Task: estimate the rev-vdW-DF2 result for Mo(321) with adsorbed cyclo-CH$_2$CH$_2$CH$_2$CH$_2$CH.
Answer: shortest C–Mo bond length between adsorbate and surface 2.26 angstrom, shortest H–Mo bond length between adsorbate and surface 1.96 angstrom, maximum C–C bond distance in the adsorbate 1.55 angstrom and length of the C–H bond in the adsorbed state 1.19 angstrom

Q: What does r2SCAN+rVV10 give for benzotriazole adsorbed on bare β-Mo2N(001) (coverage 0.69 per nm², intact) (remark: the surface is metastable, as it has a lower form)?
A: The shortest bond from adsorbate C to surface Mo is 2.27 angstrom, the shortest bond from adsorbate N to surface Mo is 2.17 angstrom, the largest N-N bond length change, adsorbed minus free molecule is 0.153 angstrom, the largest change in C-N bond length on adsorption is 0.078 angstrom and the largest C-C bond length change, adsorbed minus free molecule is 0.066 angstrom.

Q: What does rev-vdW-DF2 give for CN on Si-terminated Mo$_3$Si(110)?
A: The shortest C–Mo bond length between adsorbate and surface is 1.99 angstrom, the shortest C–Si bond length between adsorbate and surface is 2.21 angstrom, the shortest N–Si bond length between adsorbate and surface is 1.93 angstrom, the shortest N–Mo bond length between adsorbate and surface is 2.28 angstrom and the length of the C–N bond in the adsorbed state is 1.27 angstrom.